## InN(0001) with H background coverage around the reaction site, reaction In(CH3)3(g) + NH2* → NH(In(CH3)2)* + CH4(g) (exchange with a surface group; the two bonds swap partners) at a surface In atom, H on three top atoms in four, a neighbouring In bears H, 1.30 nm² cell
r2SCAN+rVV10 results
remark: the surface rearranged as it relaxed
new In-N bond length in the product: 2.20 Å

## amorphous ternary oxide containing indium and zinc in a mole ratio of 2 to 1, In atom (neighbours O at 2.10, 2.12, 2.12 and 2.18 Å; H at 1.75 Å; nearest metal In at 3.22 Å; 1.75 Å from the defect) at interstitial H (charge -1; as H on metal; nearest metals In at 1.8 Å, In at 1.9 Å, Zn at 2.9 Å, In at 3.0 Å and Zn at 3.4 Å)
HSE06 ΔSCF on r2SCAN geometries results
remark: not checked against measurements; a learned potential made the glass; usually not the lowest form at this charge; without the cell's charged background, about 0.2 eV higher per unit of positive charge
In 3d XPS binding energy shift vs. the mean over In atoms in the defect-free film: -0.18 eV

## symmetric tilt boundary on the (11-23) plane of hcp osmium, rotation axis [1-100]
PBEsol + Landauer transport results
remark: the same calculation in r2SCAN missed its lab check
RA product: 0.768 fΩ m²
electron reflection coefficient R (mean): 52.7 %
Landauer conductance per unit area: 0.6858 ×10¹⁵ S/m²

## adsorbate-free Rh (111) facet, surface Rh atom (bonded to 9 Rh, and to Cl of the adsorbate; level with the adsorbate-free surface's top heavy atom; one of 3 alike) beside reacted SiMe3Cl (split into C2H6Si (on Rh), CH3 (on Rh) and Cl (on Rh)), coverage 1.01 per nm²
RPBE ΔSCF on r2SCAN+rVV10 geometries results
remark: its lab check passed, but had no case like this; other products may be lower
Rh 3d5/2 core-level binding energy relative to E_F (calibrated against one experimental peak): 306.85 eV
Rh 3d5/2 binding energy shift relative to the substrate peak: -0.37 eV